## Cu2ZrBr6 (R-3)
hybrid DFT (HSE06) results
computed band gap: 2.54 eV

## trigonal CuScTe2 (#156)
DFT (r2SCAN) results
effective mass of electrons: 0.72 m0